Computed values

According to r²SCAN, the Ba-Ga compound Ba5Ga6 [P63/mcm] has a mean Ba Bader volume of 36.1 Å^3 and a mean Ga Bader volume of 32.5 Å^3.

According to r2SCAN+rVV10, Ba2CuP2 [C2/m] has a mean Ba Bader volume of 26.9 Å^3, a mean Cu Bader volume of 16.9 Å^3 and a mean P Bader volume of 28.7 Å^3.

At the r2SCAN+rVV10 level, Ba3Ca2Sb4 (barium calcium antimonide) [C2/m] shows a mean Ba Bader volume of 31.2 Å^3, a mean Ca Bader volume of 16.2 Å^3 and a mean Sb Bader volume of 54.6 Å^3.

According to r²SCAN, NaSrMg2F7 [Imma] has a mean Na Bader volume of 8.6 Å^3, a mean Sr Bader volume of 16.1 Å^3, a mean Mg Bader volume of 4.5 Å^3 and a mean F Bader volume of 15.3 Å^3.